Simulation summary

## NiAl3 (Pnma), at 600 K
r2SCAN results
phonon frequency below which 50% of the heat is carried: 79 cm-1
phonon frequency below which 90% of the heat is carried: 206 cm-1

## LaNbO4 (I41/a), at 600 K
r2SCAN results
phonon frequency below which 50% of the heat is carried: 64 cm-1
phonon frequency below which 90% of the heat is carried: 355 cm-1

## CoSbAsO6 (P-31c, No. 163), 600 K
r²SCAN+U results
phonon frequency below which 50% of the heat is carried: 83 cm-1
phonon frequency below which 90% of the heat is carried: 268 cm-1

## Mg3VO4 (Cmmm, No. 65), 300 K
r²SCAN+U results
phonon frequency below which 50% of the heat is carried: 142 cm-1
phonon frequency below which 90% of the heat is carried: 332 cm-1

## Sr2OsH6 (Fm-3m), at 300 K
r2SCAN results
phonon frequency below which 50% of the heat is carried: 75 cm-1
phonon frequency below which 90% of the heat is carried: 126 cm-1

## Mg2CoTa2O8 (C2/c, No. 15), 300 K
r²SCAN+U results
phonon frequency below which 50% of the heat is carried: 57 cm-1
phonon frequency below which 90% of the heat is carried: 263 cm-1

## Ga2AlSb3 (I-4m2, No. 119), 300 K
r²SCAN+rVV10 results
phonon frequency below which 50% of the heat is carried: 35 cm-1
phonon frequency below which 90% of the heat is carried: 72 cm-1

## TaTe4 (tantalum tetratelluride) (P4/ncc, No. 130), 300 K
r²SCAN+rVV10 results
phonon frequency below which 50% of the heat is carried: 27 cm-1
phonon frequency below which 90% of the heat is carried: 57 cm-1

## LaCrS3 (Pnma, No. 62), 600 K
r2SCAN results
phonon frequency below which 50% of the heat is carried: 62 cm-1
phonon frequency below which 90% of the heat is carried: 171 cm-1

## Pt2SnO6 (C2/m, No. 12), 300 K
r²SCAN+rVV10 results
phonon frequency below which 50% of the heat is carried: 98 cm-1
phonon frequency below which 90% of the heat is carried: 215 cm-1

## InGaS3 (Cmc21), at 300 K
r²SCAN+rVV10 results
phonon frequency below which 50% of the heat is carried: 33 cm-1
phonon frequency below which 90% of the heat is carried: 103 cm-1

## Mg14NiMnO16 (P4/mmm, No. 123), 300 K
r²SCAN+U results
phonon frequency below which 50% of the heat is carried: 93 cm-1
phonon frequency below which 90% of the heat is carried: 313 cm-1

## NiTi2O2(PO4)2 (P2_1/c, No. 14), 600 K
r²SCAN+U results
phonon frequency below which 50% of the heat is carried: 76 cm-1
phonon frequency below which 90% of the heat is carried: 331 cm-1

## ilmenite-type zinc metagermanate, 600 K
r2SCAN results
phonon frequency below which 50% of the heat is carried: 75 cm-1
phonon frequency below which 90% of the heat is carried: 249 cm-1

## LaTi(PO4)2 (C2, No. 5), 300 K
r²SCAN+U results
phonon frequency below which 50% of the heat is carried: 66 cm-1
phonon frequency below which 90% of the heat is carried: 296 cm-1

## MgCd2Se2S (Cmc21), at 300 K
r²SCAN+rVV10 results
phonon frequency below which 50% of the heat is carried: 27 cm-1
phonon frequency below which 90% of the heat is carried: 66 cm-1

## Ba3As2O (Pbam, No. 55), 300 K
r²SCAN+rVV10 results
phonon frequency below which 50% of the heat is carried: 43 cm-1
phonon frequency below which 90% of the heat is carried: 329 cm-1

## Na4GeO4 (sodium orthogermanate) (P-1, No. 2), 300 K
r2SCAN results
phonon frequency below which 50% of the heat is carried: 62 cm-1
phonon frequency below which 90% of the heat is carried: 168 cm-1

## Cu3TaTeSe2S (Cm, No. 8), 600 K
r2SCAN results
phonon frequency below which 50% of the heat is carried: 32 cm-1
phonon frequency below which 90% of the heat is carried: 60 cm-1

## Th2PON (P3m1, No. 156), 300 K
r2SCAN results
phonon frequency below which 50% of the heat is carried: 60 cm-1
phonon frequency below which 90% of the heat is carried: 116 cm-1

## PtF4 (platinum tetrafluoride) (Fdd2, No. 43), 600 K
r2SCAN results
phonon frequency below which 50% of the heat is carried: 38 cm-1
phonon frequency below which 90% of the heat is carried: 112 cm-1

## SrNi(SeO4)2 (R-3, No. 148), 300 K
r²SCAN+U results
phonon frequency below which 50% of the heat is carried: 56 cm-1
phonon frequency below which 90% of the heat is carried: 213 cm-1

## beta-sodium gallate, 300 K
r2SCAN results
phonon frequency below which 50% of the heat is carried: 62 cm-1
phonon frequency below which 90% of the heat is carried: 178 cm-1

## CoAuS2 (P63/mmc), at 300 K
r2SCAN results
phonon frequency below which 50% of the heat is carried: 93 cm-1
phonon frequency below which 90% of the heat is carried: 228 cm-1